Simulation summary

[r2SCAN+rVV10] a-SiO2 surface at a coverage of 4.1 OH/nm², band of the symmetric Si-O stretch of OH bonded to Si (mixed with the Si-O stretch of OH bonded to Si; bend of OH bonded to Si; one mode per cell) at the reacting site before the step O-H* + SiMe3Cl → O-SiMe3* + HCl, A_cell = 1.5 nm² (remark: not checked against measurements; one small patch, and a learned potential made the glass): IR band intensity per simulation cell (electric field along the surface normal) = 0.0 km/mol